Simulation summary

pristine Ru(0001) compared to a-SiO2 with a surface OH density of 4.1 per nm², initial uptake of tricarbonyl(1,3-cyclohexadiene)ruthenium after the inhibitor 3-hexyne (100 Pa; a full layer wherever it stays), precursor supplied at 10 Pa; transition-state theory on r2SCAN+rVV10 (no better than guessing on published processes) (remark: this method missed its lab check on sticking probabilities; first steps on ideal surfaces, not a film's selectivity; one patch of a glass that a learned potential made; the limits are for a further step that takes 1 s or no time; the slab has a lower form; this approach missed its lab check on selectivity; uptake on Ru(0001) is rough; uptake on SiO2 may be too low); log10 uptake-rate ratio, Ru(0001) over SiO2, at 150 °C (lower bound): -14.9; log10 uptake-rate ratio, Ru(0001) over SiO2, at 250 °C (lower bound): -12.5; log10 uptake-rate ratio, Ru(0001) over SiO2, at 350 °C (lower bound): -11.2; orders of magnitude by which uptake on Ru(0001) is faster than on SiO2 at 150 °C, upper limit: -7.1; orders of magnitude by which uptake on Ru(0001) is faster than on SiO2 at 250 °C, upper limit: -3.8; orders of magnitude by which uptake on Ru(0001) is faster than on SiO2 at 350 °C, upper limit: -4.1